First-principles data

- NaCa3S2Br3 (P3m1, #156): r2SCAN+rVV10 layer exfoliation energy 22.9 meV Å⁻²
- KAuBi (P63/mmc, #194): DFT (r2SCAN) site magnetic moment (max.) 0.11 Bohr magnetons, saturation magnetic polarisation J_s 0.04 T, Fermi-level spin polarization magnitude 51 %, lowest energy among non-FM spin configurations, referenced to FM 19.6 meV per magnetic atom
- soda ash (C2/m, #12): PBE0 calculated band-gap energy 6.57 eV
- SrSeF6 (Fm-3m, #225): DFT (r2SCAN) cell volume per atom 20.6 Å^3/atom